{"formula": "lithium palladium hydride Li2PdH3", "sg": "Immm", "xc": "anisotropic Eliashberg theory in PBEsol", "superconducting temperature by anisotropic Eliashberg theory [K]": 14.3}
{"formula": "Na3SbO4 (sodium orthoantimonate)", "sg": "P2/c", "xc": "r2SCAN+rVV10", "magnetic moment [μB/atom]": 0.0}
{"formula": "titanium technetium carbide TiTcC2", "sg": "P63/mmc", "xc": "r2SCAN meta-GGA", "remark": "the magnetic order is undecided", "magnetic moment [μB/atom]": 0.1}
{"formula": "YbGa", "sg": "Pm-3m", "xc": "GGA-PBE", "formation energy [eV/atom]": -0.5}
{"formula": "YBiTa2O8", "sg": "P2", "xc": "HSE06 hybrid DFT", "calculated band gap [eV]": 4.4}
{"formula": "sodium copper zinc telluride NaCuZn3Te4", "sg": "P63mc", "xc": "HSE06+D3", "volume [Å³/atom]": 25}
{"formula": "AuI (gold(I) iodide)", "sg": "Cmme", "xc": "r2SCAN+rVV10", "density [g/cm³]": 8.36, "energy above competing phases [meV/atom]": 6, "cohesive energy [eV/atom]": 2.66, "experiment": "AuI (P42/ncm): cohesive energy 501 kJ/mol (heats of formation); AuI (tetragonal, P42/ncm): density 8.25 g/cm³"}
{"formula": "BrMg2P", "sg": "I-42d", "xc": "r2SCAN+rVV10", "formation energy [eV/atom]": -1.0}
{"formula": "lithium tin bromide LiSnBr3", "sg": "P63", "xc": "r2SCAN, of the electrons alone, at long wavelengths", "birefringence": 0.033, "refractive index": 2.164}
{"formula": "barium copper tungsten oxide Ba2CuWO6", "sg": "I4/mmm", "xc": "r2SCAN meta-GGA", "calculated least direct gap [eV]": 1.44}
{"formula": "strontium magnesium indium phosphide SrMgIn4P4", "sg": "R-3m", "xc": "GGA-PBE", "volume [Å³/atom]": 25}
{"formula": "intermetallic La4Pt2Au", "sg": "I-42d", "xc": "r2SCAN, harmonic", "lowest optical phonon at Γ (negative if imaginary) by r2SCAN [cm⁻¹]": -22, "highest phonon at Γ without the LO shift by r2SCAN [cm⁻¹]": 124, "lowest phonon among the waves that double the cell (negative if imaginary) by r2SCAN [cm⁻¹]": -9, "most imaginary phonon (negative, or 0 if there is none) by r2SCAN [cm⁻¹]": -22, "top of the phonon spectrum by r2SCAN [cm⁻¹]": 124}
{"formula": "BrCl2Li2Na", "sg": "Cmc21", "xc": "r2SCAN, for one domain at 0 K", "size of the longitudinal piezoelectric coefficient d along c [pC/N]": 39.9}
{"formula": "gold bismuth phosphide Au2BiP2", "sg": "C2/m", "xc": "r2SCAN+rVV10", "calculated band gap [eV]": 0.0}
{"formula": "intermetallic NaAu2Al", "sg": "P63/mmc", "xc": "r2SCAN+rVV10", "density [g/cm³]": 9.82, "energy above competing phases [meV/atom]": 61, "cohesive energy [eV/atom]": 3.43, "states at Fermi level [per eV per atom]": 0.38}
{"formula": "cesium rubidium vanadium oxide CsRb2VO4", "sg": "I-42m", "xc": "r2SCAN meta-GGA", "formation energy [eV/atom]": -2.3}
{"formula": "neodymium titanium sulfide Nd2TiS5", "sg": "Pbam", "xc": "r2SCAN meta-GGA", "remark": "4f moments left out", "magnetic moment [μB/atom]": 0.0}
{"formula": "indium hafnium chloride In2HfCl6", "sg": "Fm-3m", "xc": "r2SCAN+rVV10", "magnetic moment [μB/atom]": 0.0}
{"formula": "sodium yttrium platinum antimonide NaYPt2Sb2", "sg": "P63/mmc", "xc": "r2SCAN meta-GGA", "magnetic moment [μB/atom]": 0.0}
{"formula": "Sc3As2Te", "sg": "P-3m1", "xc": "r2SCAN+rVV10", "volume [Å³/atom]": 22}
{"formula": "CsTlC4", "sg": "Immm", "xc": "r2SCAN+rVV10", "least plasma energy over polarisations [eV]": 0.50, "share of sunlight that a flat surface absorbs [%]": 42, "plasmonic quality −ε1/ε2 at 633 nm": 1.28, "reflectance at 633 nm [%]": 66, "contrast of the reflectance between polarisations at 633 nm [points]": 57}
{"formula": "barium tin sulfide BaSnS2", "sg": "P21/c", "xc": "r2SCAN+rVV10", "electron effective mass [m_e]": 0.53}
{"formula": "Ca6N2SeSi", "sg": "Cmmm", "xc": "a calculation of effective masses (r2SCAN on HSE06's structure, without spin-orbit coupling)", "mean hole mass [mₑ]": 0.34, "density-of-states mass of the electrons [mₑ]": 0.36, "electron mass in the lightest direction [mₑ]": 0.18, "electron mass in the heaviest direction [mₑ]": 0.89, "electrons' distance to the next band at their edge [eV]": 0.13, "density-of-states mass of the holes [mₑ]": 0.43}
{"formula": "lithium thallium lutetium oxide Li2TlLuO4", "sg": "I-4m2", "xc": "r2SCAN meta-GGA", "density [g/cm³]": 8.08, "cohesive energy [eV/atom]": 4.80}
{"formula": "intermetallic AcTh2", "sg": "P-3m1", "xc": "r2SCAN meta-GGA", "magnetic moment [μB/atom]": 0.0}
{"formula": "cesium barium mercury fluoride Cs2BaHg2F4", "sg": "C2/m", "xc": "r2SCAN+rVV10", "density [g/cm³]": 6.01, "energy above competing phases [meV/atom]": 175, "cohesive energy [eV/atom]": 3.49}
{"formula": "lutetium lead carbide Lu2PbC", "sg": "P63/mmc", "xc": "r2SCAN meta-GGA", "magnetic moment [μB/atom]": 0.0}
{"formula": "sodium scandium titanium nitride NaScTi2N4", "sg": "R-3m", "xc": "r2SCAN meta-GGA", "formation energy [eV/atom]": -1.7}
{"formula": "cesium chloride CsCl3", "sg": "R-3m", "xc": "r2SCAN meta-GGA", "density [g/cm³]": 3.07, "energy above competing phases [meV/atom]": 8, "cohesive energy [eV/atom]": 2.39}
{"formula": "intermetallic Hf2NiIr5", "sg": "P4/mmm", "xc": "r2SCAN meta-GGA", "magnetic moment [μB/atom]": 0.0}
{"formula": "lithium barium antimonide LiBaSb", "sg": "P63/mmc", "xc": "r2SCAN meta-GGA", "formation energy [eV/atom]": -1.2}
{"formula": "LaN5Si3", "sg": "P212121", "xc": "r2SCAN meta-GGA", "formation energy [eV/atom]": -1.5}